Simulation summary

Calculations on the reaction O-VCl3* + H2O + H2O → O-VCl2(OH)* + HCl + H2O (co-reactant's ligand exchange; following O-H* + VCl4 → O-VCl3* + HCl; the grafted V is bonded to one O and one OH of the surface) on OH-terminated α-cristobalite SiO$_2$(101), 4.9 single SiOH/nm² (cell cross-section 1.63 nm² parallel to the surface) with HSE06-D3(BJ)//r2SCAN+rVV10 (remark: r2SCAN+rVV10 missed its lab check on barriers) yield a surface reaction barrier from the adsorbed reactant, E$_{act}$ of 0.94 eV, a transition-state energy relative to the separated reactants of -0.65 eV, a reverse barrier height with respect to the products in their adsorbed state of 0.03 eV and an energetic span δE, max(E$_j$ − E$_i$) with state j after state i, desorption included of 1.65 eV.